DFT results

At the HISS level, the (0 0 1) facet of tetragonal tantalum antimonide (Ta5Sb4) in I4/m (3.5 Å film) (remark: doubtful: it includes the strain energy of another functional's geometry) shows a surface energy γ of 1.7 J m-2.

According to r2SCAN meta-GGA, the (1 1 0) facet of tetragonal SrCa5Mg4 intermetallic in P4/mmm (5.6 Å film) has a surface energy γ of 0.5 J m-2.

According to PET-OMat-S (machine-learned potential), the (001) surface of Nb6Mo5Co in Immm (6.7 Å film) has a surface energy γ of 2.6 J m-2.

According to SevenNet-l3i5 (machine-learned potential), the (0 0 1) facet of orthorhombic SrMgSn intermetallic in Pnma (4.4 Å film) has a surface energy γ of 0.5 J m-2.